Calculated properties

DFT-PBE predicts that ordered TlIn0.5Ga0.5Se2 (I-42m, No. 121) (remark: doubtful) has a mean electronic dielectric constant ε_∞ of 9.100 and a long-wavelength index of refraction (isotropic average) of 3.017.
PBE+D3(BJ) gives MoSSe (P-6m2, No. 187) (+1% biaxial strain in the (0001) plane) (remark: doubtful) a mean electronic dielectric constant ε_∞ of 13.92.
DFT-PBEsol predicts that delta-HAlO2 (Pmn21, No. 31) has a mean electronic dielectric constant ε_∞ of 3.237.
AM05 gives CSi2O6 (C222, No. 21) a mean electronic dielectric constant ε_∞ of 2.585.